DFT results

[DFT-r2SCAN] AuCu3La4 (space group #25): mean atomic volume = 25.8 A^3/atom
[DFT-r2SCAN] Cu6PtPd12 (space group #148): mean atomic volume = 14.0 A^3/atom
[DFT-r2SCAN] Ca2Ni2Rh3B4 (space group Fmmm): mean atomic volume = 13.0 A^3/atom
[DFT-r2SCAN] U2Os2Zn (space group Immm): mean atomic volume = 18.8 A^3/atom
[DFT-r2SCAN] Sc3CeLi4S8 (space group #166): mean atomic volume = 19.1 A^3/atom
[DFT-r2SCAN] MoWBiNaO8 (space group #82): mean atomic volume = 13.2 A^3/atom
[DFT-r2SCAN] InLiSeS (space group #24): mean atomic volume = 24.5 A^3/atom
[DFT-r2SCAN] CrRh2O6 (space group P42/mnm): mean atomic volume = 10.1 A^3/atom